Computed values

a Pt (100)/SnO (001) junction was studied in r²SCAN+rVV10, where its d_min (film–substrate) equals 2.76 angstrom and its interface dipole barrier equals 1.55 eV. Within r²SCAN+rVV10, a NiB (010)/Ca2SnO4 (111) junction is found to have a d_min (film–substrate) of 1.94 angstrom and an interface dipole barrier of 1.85 eV.